Relaxed structures from a DFT study of the reaction H* + H* → H2(g) (recombinative desorption) at two neighbouring top atoms (Al-H and Al-H) on H-covered AlN(0001); H on three top atoms in four

They can include metastable forms, forms that only their symmetry keeps from distorting, and reference structures, such as a clean host or a free molecule. Many lattices were held, and may come from another functional. Learned potentials proposed many of the starting structures, and made any amorphous part.

A slab (48 Al, 3 B, 9 F, 18 H and 48 N atoms), relaxed in r2SCAN+rVV10 with the first 45 atoms held:
126
Lattice="10.7519 0 0 -5.3759 9.3114 0 0 0 25" pbc="T T F"
F 3.006 1.156 6
F 8.248 2.026 6
F -0.502 3.026 6
F -2.37 4.259 6
F 2.872 5.129 6
F 4.874 6.13 6
F 3.006 7.363 6
F -2.504 8.233 6
F -0.502 9.234 6
B 3.584 0 6.457
B -1.792 3.104 6.457
B 3.584 6.208 6.457
H 8.96 0 6.987
H 0.896 1.552 6.987
H 6.272 1.552 6.987
H 3.584 3.104 6.987
H 0.896 4.656 6.987
H 6.272 4.656 6.987
H -1.792 6.208 6.987
H -4.48 7.76 6.987
H 0.896 7.76 6.987
N 3.584 0 7.997
N 8.96 0 7.997
N 0.896 1.552 7.997
N 6.272 1.552 7.997
N -1.792 3.104 7.997
N 3.584 3.104 7.997
N 0.896 4.656 7.997
N 6.272 4.656 7.997
N -1.792 6.208 7.997
N 3.584 6.208 7.997
N -4.48 7.76 7.997
N 0.896 7.76 7.997
Al 1.792 0 8.585
Al 7.168 0 8.585
Al -0.896 1.552 8.585
Al 4.48 1.552 8.585
Al 1.792 3.104 8.585
Al 7.168 3.104 8.585
Al -0.896 4.656 8.585
Al 4.48 4.656 8.585
Al -3.584 6.208 8.585
Al 1.792 6.208 8.585
Al -0.896 7.76 8.585
Al 4.48 7.76 8.585
N 7.167 0 10.456
N -0.894 1.548 10.47
N 4.482 1.559 10.472
N 1.795 3.102 10.465
N 7.165 3.104 10.472
N 4.481 4.649 10.48
N -0.895 4.661 10.471
N -3.582 6.209 10.458
N 1.786 6.21 10.472
N -0.893 7.753 10.462
N 4.484 7.765 10.471
N -3.591 9.309 10.462
Al 8.957 0 11.084
Al 0.896 1.542 11.085
Al 6.274 1.55 11.085
Al -1.79 3.105 11.086
Al 3.586 3.098 11.1
Al 0.893 4.658 11.079
Al 6.279 4.659 11.083
Al -1.79 6.214 11.094
Al 3.583 6.214 11.078
Al -4.475 7.762 11.092
Al 0.888 7.764 11.092
Al -1.794 9.305 11.073
N 0.894 4.656 12.95
N 8.955 0 12.953
N 0.898 1.542 12.954
N 6.278 1.546 12.955
N -1.79 3.105 12.994
N 3.584 3.097 13
N 6.28 4.662 12.957
N -1.792 6.214 12.966
N 3.583 6.215 12.987
N -4.471 7.76 12.961
N 0.887 7.768 12.961
N -1.793 9.302 12.952
Al 4.507 4.661 13.535
Al 4.498 1.507 13.568
Al 9.869 1.524 13.57
Al 1.756 3.097 13.567
Al 7.144 3.101 13.573
Al -0.886 4.686 13.576
Al -3.576 6.215 13.615
Al 1.757 6.217 13.563
Al -0.901 7.763 13.622
Al 4.502 7.792 13.568
Al -3.574 9.306 13.613
Al 1.792 9.307 13.611
N 1.784 3.098 15.447
N 1.778 6.204 15.444
N 7.165 0.005 15.464
N 4.497 1.544 15.451
N 9.861 1.54 15.456
N 7.163 3.115 15.463
N -0.87 4.657 15.467
N 4.478 4.658 15.464
N 7.166 6.201 15.469
N -0.899 7.758 15.484
N 4.481 7.773 15.454
N -3.589 9.31 15.471
Al -1.784 3.103 15.741
Al 3.578 3.079 15.73
Al 3.569 6.233 15.737
Al 8.935 0.001 16.167
Al 0.902 1.53 16.169
Al 6.285 1.539 16.169
Al 0.914 4.653 16.166
Al 6.3 4.676 16.178
Al -1.799 6.218 16.171
Al -4.466 7.756 16.167
Al 0.886 7.778 16.167
Al -1.804 9.298 16.17
H 8.975 0.018 17.744
H 3.587 0.1 17.745
H 6.281 1.624 17.745
H 0.872 1.655 17.743
H 1.051 4.636 17.741
H -1.804 6.084 17.746
H 0.991 7.703 17.742
H 6.201 7.713 17.743
H 6.152 4.613 17.751

A slab (48 Al, 3 B, 9 F, 18 H and 48 N atoms), relaxed in r2SCAN+rVV10 with the first 45 atoms held:
126
Lattice="10.7519 0 0 -5.3759 9.3114 0 0 0 25" pbc="T T F"
F 3.006 1.156 6
F 8.248 2.026 6
F -0.502 3.026 6
F -2.37 4.259 6
F 2.872 5.129 6
F 4.874 6.13 6
F 3.006 7.363 6
F -2.504 8.233 6
F -0.502 9.234 6
B 3.584 0 6.457
B -1.792 3.104 6.457
B 3.584 6.208 6.457
H 8.96 0 6.987
H 0.896 1.552 6.987
H 6.272 1.552 6.987
H 3.584 3.104 6.987
H 0.896 4.656 6.987
H 6.272 4.656 6.987
H -1.792 6.208 6.987
H -4.48 7.76 6.987
H 0.896 7.76 6.987
N 3.584 0 7.997
N 8.96 0 7.997
N 0.896 1.552 7.997
N 6.272 1.552 7.997
N -1.792 3.104 7.997
N 3.584 3.104 7.997
N 0.896 4.656 7.997
N 6.272 4.656 7.997
N -1.792 6.208 7.997
N 3.584 6.208 7.997
N -4.48 7.76 7.997
N 0.896 7.76 7.997
Al 1.792 0 8.585
Al 7.168 0 8.585
Al -0.896 1.552 8.585
Al 4.48 1.552 8.585
Al 1.792 3.104 8.585
Al 7.168 3.104 8.585
Al -0.896 4.656 8.585
Al 4.48 4.656 8.585
Al -3.584 6.208 8.585
Al 1.792 6.208 8.585
Al -0.896 7.76 8.585
Al 4.48 7.76 8.585
N 7.172 0.004 10.461
N 9.856 1.547 10.472
N 4.488 1.555 10.462
N 1.792 3.104 10.462
N 7.163 3.106 10.48
N -0.905 4.66 10.468
N 4.485 4.653 10.472
N 1.793 6.218 10.468
N 7.163 6.206 10.461
N -0.89 7.751 10.462
N 4.481 7.765 10.48
N -3.59 9.306 10.462
Al 8.96 0.003 11.101
Al 0.894 1.538 11.076
Al 6.272 1.55 11.096
Al 3.598 3.099 11.077
Al 8.96 3.1 11.093
Al 0.887 4.672 11.055
Al 6.271 4.657 11.101
Al -1.798 6.215 11.091
Al 3.588 6.206 11.093
Al -4.479 7.759 11.096
Al 0.893 7.769 11.091
Al -1.789 9.307 11.07
N 0.904 1.539 12.947
N 3.592 3.09 12.947
N 0.878 4.688 12.909
N -1.787 9.305 12.946
N 8.967 0.008 12.986
N 6.273 1.546 12.969
N -1.785 3.093 13.015
N 6.263 4.654 12.985
N -1.809 6.218 12.961
N 3.59 6.197 13.015
N -4.475 7.756 12.969
N 0.896 7.78 12.961
Al 1.776 3.133 13.468
Al 7.17 0.005 13.631
Al -0.856 1.528 13.6
Al 4.481 1.527 13.589
Al 7.14 3.097 13.588
Al 4.482 4.609 13.6
Al -0.892 4.695 13.556
Al 1.756 6.224 13.556
Al 7.163 6.209 13.63
Al -0.898 7.765 13.608
Al 4.5 7.781 13.588
Al -3.562 9.299 13.588
N 1.743 3.19 15.285
N -0.896 4.681 15.44
N 1.77 6.221 15.441
N 7.188 0.021 15.492
N 4.48 1.538 15.46
N -0.802 1.565 15.55
N 7.172 3.108 15.479
N 4.422 4.582 15.549
N 7.141 6.2 15.491
N -0.888 7.746 15.464
N 4.475 7.759 15.48
N -3.571 9.304 15.459
Al -1.774 3.12 15.745
Al 3.562 6.2 15.745
Al 1.077 1.61 16.003
Al 3.444 2.977 16.003
Al 0.887 4.671 16.083
Al 8.96 0.002 16.204
Al 6.264 1.547 16.172
Al 6.271 4.657 16.203
Al -1.808 6.226 16.165
Al -4.47 7.763 16.171
Al 0.889 7.783 16.165
Al -1.774 9.281 16.181
H 2.415 2.019 17.251
H 1.006 4.467 17.659
H -1.783 6.073 17.739
H 1.008 7.686 17.74
H 9.026 0.052 17.783
H 6.239 1.645 17.751
H 6.191 4.625 17.783
H 6.212 7.833 17.751
H -1.72 9.185 17.754

A slab (48 Al, 3 B, 9 F, 18 H and 48 N atoms), relaxed in r2SCAN+rVV10 with the first 45 atoms held:
126
Lattice="10.7519 0 0 -5.3759 9.3114 0 0 0 25" pbc="T T F"
F 3.006 1.156 6
F 8.248 2.026 6
F -0.502 3.026 6
F -2.37 4.259 6
F 2.872 5.129 6
F 4.874 6.13 6
F 3.006 7.363 6
F -2.504 8.233 6
F -0.502 9.234 6
B 3.584 0 6.457
B -1.792 3.104 6.457
B 3.584 6.208 6.457
H 8.96 0 6.987
H 0.896 1.552 6.987
H 6.272 1.552 6.987
H 3.584 3.104 6.987
H 0.896 4.656 6.987
H 6.272 4.656 6.987
H -1.792 6.208 6.987
H -4.48 7.76 6.987
H 0.896 7.76 6.987
N 3.584 0 7.997
N 8.96 0 7.997
N 0.896 1.552 7.997
N 6.272 1.552 7.997
N -1.792 3.104 7.997
N 3.584 3.104 7.997
N 0.896 4.656 7.997
N 6.272 4.656 7.997
N -1.792 6.208 7.997
N 3.584 6.208 7.997
N -4.48 7.76 7.997
N 0.896 7.76 7.997
Al 1.792 0 8.585
Al 7.168 0 8.585
Al -0.896 1.552 8.585
Al 4.48 1.552 8.585
Al 1.792 3.104 8.585
Al 7.168 3.104 8.585
Al -0.896 4.656 8.585
Al 4.48 4.656 8.585
Al -3.584 6.208 8.585
Al 1.792 6.208 8.585
Al -0.896 7.76 8.585
Al 4.48 7.76 8.585
N 7.17 0.001 10.46
N -0.894 1.548 10.472
N 4.485 1.557 10.465
N 1.792 3.105 10.458
N 7.165 3.105 10.475
N -0.898 4.66 10.472
N 4.483 4.653 10.472
N 1.789 6.211 10.472
N 7.167 6.206 10.46
N -0.892 7.753 10.466
N 4.48 7.763 10.475
N -3.591 9.309 10.465
Al 3.585 -0.001 11.071
Al 8.961 0.001 11.092
Al 0.897 1.548 11.082
Al 6.273 1.552 11.088
Al -1.791 3.102 11.09
Al 3.587 3.102 11.082
Al 0.893 4.661 11.078
Al 6.271 4.655 11.092
Al -1.794 6.211 11.09
Al 3.584 6.206 11.091
Al 0.894 7.763 11.09
Al 6.272 7.758 11.088
N 0.89 4.666 12.944
N 3.584 0 12.959
N 8.963 0.002 12.969
N 0.902 1.549 12.951
N 6.275 1.549 12.959
N -1.786 3.1 13.007
N 3.583 3.097 12.951
N 6.269 4.654 12.968
N -1.8 6.215 12.963
N 3.584 6.201 13.007
N 0.893 7.769 12.963
N 6.272 7.755 12.959
Al 7.17 0.004 13.611
Al -0.866 1.527 13.587
Al 4.485 1.554 13.57
Al 1.787 3.112 13.567
Al 7.143 3.099 13.578
Al 4.487 4.617 13.587
Al -0.885 4.687 13.571
Al 1.759 6.214 13.571
Al 7.163 6.207 13.612
Al -0.896 7.759 13.586
Al 4.496 7.779 13.578
Al -3.589 9.308 13.569
N 4.491 1.547 15.446
N 1.77 3.14 15.409
N -3.586 9.298 15.446
N 7.18 0.007 15.468
N -0.854 1.544 15.498
N 7.167 3.101 15.472
N 4.465 4.616 15.497
N -0.897 4.678 15.464
N 1.772 6.219 15.464
N 7.155 6.2 15.469
N -0.902 7.768 15.468
N 4.482 7.759 15.473
Al -1.779 3.105 15.739
Al 3.575 6.196 15.74
Al 3.575 0.013 15.909
Al 0.897 4.652 16.15
Al 8.952 -0.001 16.175
Al 6.277 1.537 16.156
Al 0.987 1.579 16.169
Al 3.514 3.039 16.169
Al 6.275 4.661 16.175
Al -1.816 6.221 16.157
Al -4.47 7.747 16.156
Al 0.895 7.787 16.156
H 6.211 1.558 17.74
H 0.907 4.636 17.734
H -1.796 6.249 17.741
H -4.454 7.817 17.74
H 0.86 7.786 17.741
H 8.973 0.006 17.758
H 6.258 4.647 17.758
H 3.404 0.304 17.861
H -1.575 8.942 17.858

A slab (48 Al, 3 B, 9 F, 16 H and 48 N atoms), relaxed in r2SCAN+rVV10 with the first 45 atoms held:
124
Lattice="10.7519 0 0 -5.3759 9.3114 0 0 0 25" pbc="T T F"
F 3.006 1.156 6
F 8.248 2.026 6
F -0.502 3.026 6
F -2.37 4.259 6
F 2.872 5.129 6
F 4.874 6.13 6
F 3.006 7.363 6
F -2.504 8.233 6
F -0.502 9.234 6
B 3.584 0 6.457
B -1.792 3.104 6.457
B 3.584 6.208 6.457
H 8.96 0 6.987
H 0.896 1.552 6.987
H 6.272 1.552 6.987
H 3.584 3.104 6.987
H 0.896 4.656 6.987
H 6.272 4.656 6.987
H -1.792 6.208 6.987
H -4.48 7.76 6.987
H 0.896 7.76 6.987
N 3.584 0 7.997
N 8.96 0 7.997
N 0.896 1.552 7.997
N 6.272 1.552 7.997
N -1.792 3.104 7.997
N 3.584 3.104 7.997
N 0.896 4.656 7.997
N 6.272 4.656 7.997
N -1.792 6.208 7.997
N 3.584 6.208 7.997
N -4.48 7.76 7.997
N 0.896 7.76 7.997
Al 1.792 0 8.585
Al 7.168 0 8.585
Al -0.896 1.552 8.585
Al 4.48 1.552 8.585
Al 1.792 3.104 8.585
Al 7.168 3.104 8.585
Al -0.896 4.656 8.585
Al 4.48 4.656 8.585
Al -3.584 6.208 8.585
Al 1.792 6.208 8.585
Al -0.896 7.76 8.585
Al 4.48 7.76 8.585
N 9.856 1.549 10.471
N 4.487 1.557 10.466
N 1.791 3.106 10.457
N 7.167 3.107 10.475
N -0.899 4.662 10.474
N 4.484 4.654 10.471
N -3.583 6.205 10.461
N 1.789 6.214 10.474
N -0.891 7.753 10.466
N 4.479 7.763 10.475
N -3.591 9.308 10.466
N 1.795 9.31 10.461
Al 8.962 0.002 11.095
Al 0.895 1.549 11.078
Al 6.278 1.552 11.084
Al -1.789 3.103 11.093
Al 3.588 3.104 11.078
Al 0.892 4.663 11.077
Al 6.271 4.655 11.095
Al -1.792 6.215 11.097
Al 3.584 6.205 11.093
Al 0.891 7.764 11.097
Al 6.27 7.755 11.084
Al -1.79 9.309 11.069
N 0.902 1.551 12.946
N 3.583 3.098 12.946
N 0.889 4.669 12.942
N 3.584 0 12.956
N 8.967 0.004 12.974
N 6.285 1.549 12.952
N -1.782 3.102 13.011
N 6.266 4.652 12.974
N -1.798 6.224 12.975
N 3.582 6.198 13.011
N 6.269 7.747 12.952
N 0.885 7.773 12.975
Al 4.494 1.554 13.547
Al -3.592 9.301 13.547
Al 7.174 0.004 13.617
Al -0.86 1.528 13.597
Al 1.786 3.115 13.556
Al 7.147 3.099 13.58
Al 4.484 4.613 13.597
Al -0.884 4.692 13.573
Al 1.756 6.216 13.573
Al 7.162 6.205 13.617
Al -0.902 7.772 13.617
Al 4.495 7.776 13.58
N 4.519 1.558 15.413
N 1.77 3.143 15.396
N -3.607 9.282 15.413
N 7.191 0.009 15.473
N -0.833 1.552 15.519
N 7.177 3.104 15.473
N 4.45 4.602 15.52
N -0.893 4.689 15.464
N 1.763 6.223 15.464
N 7.15 6.193 15.473
N -0.921 7.805 15.519
N 4.477 7.752 15.473
Al -1.769 3.113 15.745
Al 3.566 6.193 15.746
Al 3.543 0.074 15.937
Al 1.029 1.567 16.149
Al 3.506 2.997 16.15
Al 0.897 4.655 16.143
Al 8.961 0 16.182
Al 6.288 1.54 16.151
Al 6.273 4.655 16.183
Al -1.823 6.228 16.177
Al 6.276 7.74 16.151
Al 0.896 7.798 16.177
H 6.216 1.567 17.733
H 0.936 4.589 17.727
H -4.463 7.815 17.733
H 9.004 0.016 17.764
H 6.237 4.626 17.765
H -1.809 6.173 17.758
H 0.936 7.758 17.758
